BaEuFe2O5 (P4/mmm)
functional: DFT-PBEsol
remark: not the ground state
unit-cell parameter a: 3.860 Å
c: 7.373 Å

In3Ga5Te4Se4 (Pm), As_Se center (site 4 of 4), 1 out of 8
functional: r2SCAN+D3(BJ)
unit-cell parameter a: 7.003 Å
lattice constant b: 4.028 Å
c: 16.64 Å
avg. dopant–NN distance (3 neighbors): 2.504 Å
change in average atomic volume: -0.913 %

MgCoPd6 (P4/mmm)
functional: DFT-PBEsol
unit-cell parameter a: 3.843 Å
c: 7.748 Å

ScHf2Si2 (P4/mbm), As_Si center, 1 out of 12
functional: DFT (r2SCAN)
unit-cell parameter a: 7.027 Å
c: 3.700 Å
avg. dopant–NN distance (9 neighbors): 2.773 Å
change in average atomic volume: 0.233 %

ScFe4Si2 (P42/mnm)
functional: DFT-PBEsol
unit-cell parameter a: 6.794 Å
c: 3.705 Å
observed: a = 6.947, c = 3.796 Å (ZrFe4Si2 type, X-ray diffraction)

Ga3AlAs2Sb2 (Cmm2), Be_Al center, 1 out of 4
functional: DFT (r2SCAN)
unit-cell parameter a: 8.294 Å
lattice constant b: 8.297 Å
c: 5.888 Å
avg. dopant–NN distance (4 neighbors): 2.380 Å
change in average atomic volume: -1.913 %

Bi2Sb2S3Te3, sheet
functional: DFT (r2SCAN)
unit-cell parameter a: 4.156 Å
lattice constant b: 7.212 Å
thickness between the outermost atoms: 7.587 Å

VWGeSi3 (Amm2)
functional: DFT (r2SCAN)
unit-cell parameter a: 4.522 Å
lattice constant b: 4.537 Å
c: 7.883 Å